First-principles data

| compound | symmetry | case | functional | remark | result | experiment |
|---|---|---|---|---|---|---|
| YScInN3 | P3m1 | - | DFT (PBE) | without LO-TO splitting | top zone-centre optical mode 573 cm⁻¹ | - |
| BaLi2SnSe4 | I-42m | - | r2SCAN meta-GGA | - | calculated minimum direct energy gap 1.960 eV | band gap = 2.18 eV (tetragonal) |
| tetragonal In2GaAlP4 | No. 82 | -1% equibiaxial strain in (100) | PBE0@PBE | - | calculated band-gap energy 2.87 eV | unstrained Al0.25Ga0.25In0.5P (alloy, F-43m): band gap = 2.25 eV (disordered alloy, at direct-indirect crossover composition) |
| NaTiNBr | R3m | - | DFT (PBEsol) | - | magnetic moment per atom 0.24 μB/atom | - |
| tetragonal InGaN2 | No. 115 | -0.5% equibiaxial strain in (001) | PET-OMAD-S (machine-learned potential) | without LO-TO splitting | top zone-centre optical mode 613 cm⁻¹ | - |
| BaMoS4 | I41/a | -2% uniaxial strain along [001] | DFT (PBEsol) | - | cell volume per atom 27.2 Å³ per atom | - |
| tetragonal Zr3Nb3C2N4 | No. 99 | +1.5% equibiaxial strain in (001) | DFT (PBE) | - | perpendicular strain ε_⊥ along the (001) normal -0.552 % | - |
| cubic IrNiSi | No. 216 | - | PET-OMat-S (machine-learned potential) | - | cell volume per atom 14.3 Å³ per atom | - |
| monoclinic CoPdGe2 | No. 4 | - | DFT (PBEsol) | - | formation enthalpy -0.27 eV per atom | - |
| rhombohedral InAlN2 | No. 160 | - | DFT (PBE) | - | calculated band-gap energy 0.50 eV | Al0.5In0.5N (alloy, wurtzite, P63mc): optical gap = 2.56 eV (film, sputtered on sapphire, degenerate n-type 10^20-10^21 cm-3, Burstein-Moss shifted) |
| monoclinic PtPdGeSi | No. 6 | +2% equibiaxial strain in (010) | DFT (PBEsol) | - | d_max from Pd to its first coordination shell 3.111 angstrom; perpendicular strain ε_⊥ along the (010) normal -2.896 % | - |
| HfSnS2Se2 | P3m1 | -0.75% uniaxial strain along [11-20] | SevenNet-l3i5+D3(BJ) (machine-learned potential) | - | cell volume per atom 23.8 Å³ per atom | - |
| zinc-blende ZnS | - | - | PBE+D3 | - | formation enthalpy -0.90 eV per atom | formation enthalpy = -203 kJ/mol (β) |
| cubic Sr2TiSnO6 | No. 225 | lattice parameters set to Ba2TiSnO6 values | DFT (PBE) | - | B_0 121 GPa | - |
| tetragonal Pt3Cu2Hg3 | No. 99 | -1% equibiaxial strain in (001) | DFT (PBEsol) | - | unit cell dimension a 4.018 angstrom; length of lattice vector c 8.002 angstrom; density 16.89 g/cm^3; average nearest-neighbor distance 2.726 angstrom; d_min(Hg–first shell) 2.811 angstrom; d_max from Hg to its first coordination shell 3.149 angstrom | - |
| trigonal InGa3Te4 | No. 156 | -1% equibiaxial strain in (0001) | PBE+D3(BJ) | doubtful: the gap is so narrow that the bands may be crossed or inverted | calculated band-gap energy 0.11 eV | - |
| monoclinic SnSi3O8 | No. 12 | +0.5% equibiaxial strain in (100) | DFT (PBE) | - | calculated minimum direct energy gap 2.960 eV | - |
| spinel MgTi2O4 | - | - | r2SCAN meta-GGA | - | cell volume per atom 10.9 Å³ per atom | - |
| tetragonal TaNbCo6 | No. 123 | -2.4% equibiaxial strain in (100) | SevenNet-0 (machine-learned potential) | - | ΔE vs. the undeformed cell 10.71 meV per atom; ⟨σ_∥⟩ (tension positive) -6.417 GPa | - |
| rutile MgF2 | No. 136 | -0.8% equibiaxial strain in (001) | DFT (PBE) | - | frequency of the lowest Γ-point optical mode (negative values denote imaginary frequencies) 80.82 cm⁻¹; direction-averaged optical dielectric constant 1.974 | unstrained MgF2 (rutile, P42/mnm): electronic permittivity = 1.9 |
| monoclinic W3MoSe4Te3S | No. 6 | [100], [010] shear strain component = +2.25% | HSE06 hybrid DFT | - | calculated minimum direct energy gap 1.249 eV | - |
| tetragonal W7Mo | No. 115 | - | GFN1-xTB (tight binding) | - | cell volume per atom 17.8 Å³ per atom | - |
| tetragonal Hf2ZrNb2N5 | No. 107 | - | PET-MAD-S 1.6 (machine-learned potential) | - | B_0 235 GPa | - |
| orthorhombic Ge2SSe | No. 59 | - | DFT (PBE) | - | cell volume per atom 22.6 Å³ per atom | - |
| CaTiO3 | Pm-3m | on the lattice of CaSnO3 | r2SCAN meta-GGA | doubtful | directionally averaged hole effective mass (harmonic mean) 1.299 m0 | - |
| tetragonal GePb3 | No. 115 | - | DFT-LDA | doubtful: it includes the strain energy of another functional's geometry | formation enthalpy 0.34 eV per atom | - |
| rhombohedral NiCu4 | No. 166 | - | PET-OMat-S (machine-learned potential) | without LO-TO splitting | top zone-centre optical mode 269 cm⁻¹ | - |
| tetragonal Hg4CBr4 | No. 139 | lattice parameters set to Cd4CBr4 values | DFT-LDA | doubtful | DOS near E_F (about ±0.2 eV) 0.183 states/eV per atom | - |
| YSc2GaN4 | R3m | on the lattice of YSc2InN4 | DFT (PBE) | - | average nearest-neighbor distance 2.305 angstrom; mean bond length between the Ga site and its 6 nearest neighbours 2.274 angstrom | - |
| Ga5AlN6 | Cm | - | RPBE | - | electron effective mass m* 0.18 m0 | - |
| orthorhombic CoFe2Pt4Ni5 | No. 25 | - | MACE-MPA-0 (machine-learned potential) | - | frequency of the lowest Γ-point optical mode (negative values denote imaginary frequencies) 73.73 cm⁻¹ | - |
| orthorhombic TiSi | No. 65 | ε_[001] = +0.8%, uniaxial | DFT (PBE) | - | cell volume per atom 14.7 Å³ per atom | - |